Task: estimate the PBEsol result for the band of the O-H stretch of hydrogen-bonded OH bonded to In and Zn (one mode per cell) on amorphous InGaZnO₄ surface model (OH coverage = 6.9 nm⁻²) (1.2 nm² surface cell) (remark: not checked against measurements; one small patch, and a learned potential made the glass; rough, from few k-points).
Answer: infrared intensity (per cell, summed over both in-plane directions) 600 km/mol

Task: estimate the ωB97M-V//ωB97X-D3(BJ) result for I loss from OsI₃⁺ to give OsI₂⁺ in the gas phase (remark: not checked against measurements).
Answer: dissociation energy at 0 K 2.49 eV